Computed values

Formula & Space group & Theory & Result & experimental value \\
\hline
monoclinic CeClF3 & No. 12 & r2SCAN shifted to the HSE06 gap & refractive index at long wavelengths 1.93; electronic permittivity 3.73; refractive index at 589 nm 2.12; birefringence at long wavelengths 0.340; birefringence at 589 nm 0.558; onset of direct absorption at 1 per μm 2.57 eV & - \\
monoclinic Rb2Tl3NpS6 & No. 12 & r2SCAN shifted to the HSE06 gap with spin–orbit coupling & refractive index at long wavelengths 2.66; electronic permittivity 7.07; refractive index at 589 nm 2.96; birefringence at long wavelengths 0.386; birefringence at 589 nm 0.397; onset of direct absorption at 1 per μm 1.64 eV & - \\
BaRh2(SeO3)4 & P2/c & r2SCAN shifted to the HSE06 gap & refractive index at long wavelengths 2.07; electronic permittivity 4.29; refractive index at 589 nm 2.14; birefringence at long wavelengths 0.104; birefringence at 589 nm 0.109; Abbe number 19 & - \\
monoclinic CuScSeS & No. 12 & r2SCAN shifted to the HSE06 gap & refractive index at long wavelengths 2.96; electronic permittivity 8.74; refractive index at 589 nm 3.59; birefringence at long wavelengths 0.099; birefringence at 589 nm 0.254; onset of direct absorption at 1 per μm 2.14 eV & - \\
monoclinic PbMnInCl5 & No. 15 & r2SCAN+U+rVV10 shifted to the HSE06 gap & refractive index at long wavelengths 1.92; electronic permittivity 3.68; refractive index at 589 nm 1.98; birefringence at long wavelengths 0.060; birefringence at 589 nm 0.068; Abbe number 20 & - \\
monoclinic TeSe2 & No. 4 & r2SCAN+rVV10 shifted to the HSE06 gap & refractive index at long wavelengths 3.38; electronic permittivity 11.4; refractive index at 589 nm 4.18; birefringence at long wavelengths 0.710; birefringence at 589 nm 1.024; onset of direct absorption at 1 per μm 1.67 eV & - \\
CsCuInP6O18 & P-1 & r2SCAN shifted to the HSE06 gap & refractive index at long wavelengths 1.52; electronic permittivity 2.31; refractive index at 589 nm 1.53; birefringence at long wavelengths 0.033; birefringence at 589 nm 0.035; Abbe number 89 & - \\
orthorhombic RbAlBr4 & No. 62 & r2SCAN+rVV10 shifted to the HSE06 gap & refractive index at long wavelengths 1.71; electronic permittivity 2.91; refractive index at 589 nm 1.73; birefringence at long wavelengths 0.009; birefringence at 589 nm 0.009; Abbe number 38 & - \\
monoclinic Sr3Ac2UP6 & No. 12 & r2SCAN+rVV10 shifted to the HSE06 gap & refractive index at long wavelengths 3.17; electronic permittivity 10.0; refractive index at 589 nm 3.52; birefringence at long wavelengths 0.171; birefringence at 589 nm 0.604; onset of direct absorption at 1 per μm 1.46 eV & - \\
orthorhombic Li2Tl2GeTe4 & No. 42 & r2SCAN+rVV10 shifted to the HSE06 gap & refractive index at long wavelengths 3.18; electronic permittivity 10.1; refractive index at 589 nm 3.99; birefringence at long wavelengths 0.063; birefringence at 589 nm 0.215; onset of direct absorption at 1 per μm 1.49 eV & - \\
Ag2ZnAlF7 weberite & - & r2SCAN shifted to the HSE06 gap & refractive index at long wavelengths 1.55; electronic permittivity 2.40; refractive index at 589 nm 1.56; birefringence at long wavelengths 0.001; birefringence at 589 nm 0.001; Abbe number 66 & - \\
Li2BeI4 & I-42m & r2SCAN+rVV10 shifted to the HSE06 gap & refractive index at long wavelengths 1.89; electronic permittivity 3.56; refractive index at 589 nm 1.93; birefringence at long wavelengths 0.002; birefringence at 589 nm 0.002; Abbe number 28 & - \\
spinel MnSc2Se4 & - & r2SCAN shifted to the HSE06 gap & refractive index at long wavelengths 2.65; electronic permittivity 7.03; refractive index at 589 nm 2.97; onset of direct absorption at 1 per μm 2.51 eV; calculated onset above band gap 0.62 eV; onset of direct absorption at 10 per μm 2.95 eV & - \\
orthorhombic BaY3F11 & No. 51 & r2SCAN shifted to the HSE06 gap & refractive index at long wavelengths 1.40; electronic permittivity 1.95; refractive index at 589 nm 1.40; birefringence at long wavelengths 0.009; birefringence at 589 nm 0.010; Abbe number 87 & - \\
cubic SiO2 (silica) & No. 227 & r2SCAN shifted to the HSE06 gap & refractive index at long wavelengths 1.40; electronic permittivity 1.97; refractive index at 589 nm 1.41; Abbe number 88; onset of direct absorption at 1 per μm 9.12 eV; calculated onset above band gap 1.95 eV & refractive index 1.466 (high-temperature cristobalite (cubic), at 589 nm, high-temperature form); SiO2 (α-quartz, P3121): electronic permittivity 2.4 \\
cubic KAt (potassium astatide) & No. 225 & r2SCAN shifted to the HSE06 gap with spin–orbit coupling & refractive index at long wavelengths 1.85; electronic permittivity 3.41; refractive index at 589 nm 1.92; Abbe number 14; onset of direct absorption at 1 per μm 3.10 eV; calculated onset above band gap 0.02 eV & - \\